{"compound": "LiFeP", "space_group": "P4/nmm, no. 129", "method": "PET-OMat-S (machine-learned potential)", "mean atomic volume [Å³/atom]": 13.3}